crystal  space group  case  functional  remark  result
B2 ruthenium aluminide  Pm-3m, cubic  neutral nitrogen at an interstitial site (N_{i}), 32 atoms per supercell  GGA-PBE  doubtful  density of states within about 0.4 eV of the Fermi energy 0.674 states/eV per atom
C49-titanium disilicide  -  substitutional gallium impurity at the silicon site (GaSi) (8-fold site), biaxial ε_∥ = +1.5% on (010), 12.5% Ga  PBE+D2  -  density of states within about 0.4 eV of the Fermi energy 0.299 states/eV per atom
CuPt-ordered GaAs0.5Sb0.5  R3m, rhombohedral  substitutional tin impurity at the antimony site (SnSb), doped with 25% tin  GGA-PBE  -  density of states within about 0.4 eV of the Fermi energy 0.159 states/eV per atom
SnGeCSi9  Cm, monoclinic  substitutional cobalt impurity at the silicon site (CoSi) (site 6 of 9), doped with 3.7% cobalt  GGA-PBEsol  -  density of states within about 0.4 eV of the Fermi energy 0.192 states/eV per atom
SnCd2Se2Te  P3m1  S substituting for Se (next to 3 Cd and 3 Sn), 1 in 8  GGA-PBE  -  density of states within about 0.4 eV of the Fermi energy 0.128 states/eV per atom
TiFe6Ge6  P6/mmm, hexagonal  substitutional silicon impurity at the germanium site (SiGe) (site 1 of 3), doped with 16.7% silicon  GGA-PBE  doubtful  density of states within about 0.4 eV of the Fermi energy 0.910 states/eV per atom; spin polarization near the Fermi level -28.34 %; net spin magnetization integrated over the cell 9.088 μ_B; maximum spin magnetic moment on a single atom 1.532 μ_B
TiAl2  Cmmm, orthorhombic  neutral aluminum vacancy defect (VAl) (site 1 of 3), 36 atoms per supercell  GGA-PBEsol  -  density of states within about 0.4 eV of the Fermi energy 0.556 states/eV per atom
TiVSi2  Pmm2, orthorhombic  -  GGA-PBEsol  -  density of states within about 0.4 eV of the Fermi energy 0.629 states/eV per atom
BaFeCoAs2  I-4m2, tetragonal  -  GGA-PBE  doubtful: the average over energy may be far from the value at the Fermi level itself, and can even change the other way  density of states within about 0.4 eV of the Fermi energy 0.677 states/eV per atom
ordered Hf0.4Zr0.2Ti0.4N  R-3m, rhombohedral  substitutional carbon impurity at the nitrogen site (CN) (next to 6 Hf), doped with 20% carbon  GGA-PBEsol  -  density of states within about 0.4 eV of the Fermi energy 0.343 states/eV per atom
β-AgMgSb  P4/nmm  -  SCAN  -  density of states within about 0.4 eV of the Fermi energy 0.314 states/eV per atom
CoNi3Si8  Pm-3m, cubic  neutral nickel interstitial (Ni_{i}), 24 atoms per supercell  r2SCAN meta-GGA  -  density of states within about 0.4 eV of the Fermi energy 0.192 states/eV per atom
Zr2NbMoN4  Pmm2, orthorhombic  substitutional tantalum impurity at the niobium site (TaNb), 1 out of 4  r²SCAN+rVV10  -  density of states within about 0.4 eV of the Fermi energy 0.370 states/eV per atom
W  Im-3m  -  DFT-LDA  -  density of states within about 0.4 eV of the Fermi energy 0.484 states/eV per atom
Si3C  P-4m2, tetragonal  substitutional arsenic impurity at the silicon site (AsSi) (next to 4 Si), doped at 1 in 24, biaxially strained by +1.2% in the (001) plane  AM05  -  density of states within about 0.4 eV of the Fermi energy 0.109 states/eV per atom
Pt5Cu3Al2  C2/m  Pb substituting for Pt (next to 6 Cu and 6 Pt), 1 in 15  r2SCAN meta-GGA  -  density of states within about 0.4 eV of the Fermi energy 0.453 states/eV per atom
CsHfBr3  P6_3/mmc, hexagonal  -  GGA-PBEsol  -  density of states within about 0.4 eV of the Fermi energy 0.450 states/eV per atom
NiPdSi  Amm2, orthorhombic  -  r2SCAN meta-GGA  -  density of states within about 0.4 eV of the Fermi energy 0.251 states/eV per atom
SrAl2Si2  P-3m1, trigonal  substitutional cadmium impurity at the aluminum site (CdAl), 1 out of 12  MS2  -  density of states within about 0.4 eV of the Fermi energy 0.144 states/eV per atom
Zr4Ti4N5  P-4m2, tetragonal  substitutional lead impurity at the titanium site (PbTi) (site 1 of 2), 1 out of 8  r2SCAN meta-GGA  -  density of states within about 0.4 eV of the Fermi energy 0.523 states/eV per atom
NbWTe2S2  -  freestanding sheet  WC  doubtful  density of states within about 0.4 eV of the Fermi energy 0.499 states/eV per atom
MoRuAl4  Cmmm, orthorhombic  -  RPBE  -  density of states within about 0.4 eV of the Fermi energy 0.838 states/eV per atom
ZrTi2N3  I4/mmm  neutral Ti-on-Zr antisite, 30-atom cell  r²SCAN+SOC  -  density of states within about 0.4 eV of the Fermi energy 0.406 states/eV per atom
Ba3Ti2NbO9  P-3m1  -  GGA-PBEsol  -  density of states within about 0.4 eV of the Fermi energy 0.195 states/eV per atom
WRuIr2O8  Cmmm, orthorhombic  neutral oxygen interstitial (O_{i}), 24 atoms per supercell  DFT-LDA  -  density of states within about 0.4 eV of the Fermi energy 0.405 states/eV per atom
titanium carbide (TiC)  R-3m, rhombohedral  with +3% equibiaxial strain applied parallel to (111)  GGA-PBEsol  -  density of states within about 0.4 eV of the Fermi energy 0.160 states/eV per atom
CoNiSi4  I4_1/amd, tetragonal  -  GGA-PBEsol  -  density of states within about 0.4 eV of the Fermi energy 0.181 states/eV per atom
Nb2MoN3  P-6m2, hexagonal  neutral niobium vacancy defect (VNb), 24 atoms per supercell  DFT-LDA  doubtful  density of states within about 0.4 eV of the Fermi energy 0.355 states/eV per atom
Ti3Nb3Al2C4  P-3m1, trigonal  neutral antisite titanium on the aluminum sublattice (TiAl), 48 atoms per supercell  GGA-PBE  -  density of states within about 0.4 eV of the Fermi energy 0.385 states/eV per atom
Ba2CaOsO6  Fm-3m  N substituting for O, 8.33% N  GGA-PBEsol  -  density of states within about 0.4 eV of the Fermi energy 0.346 states/eV per atom; spin polarization near the Fermi level 31.90 %; net spin magnetization integrated over the cell 2.269 μ_B; maximum spin magnetic moment on a single atom 0.981 μ_B
1T-titanium ditelluride  P-3m1, trigonal  substitutional iodine impurity at the tellurium site (ITe), 1 out of 18  PBE+D3(BJ)  -  density of states within about 0.4 eV of the Fermi energy 0.525 states/eV per atom
PbSi5  P3m1, trigonal  substitutional antimony impurity at the lead site (SbPb), 1 out of 4  r2SCAN meta-GGA  -  density of states within about 0.4 eV of the Fermi energy 0.162 states/eV per atom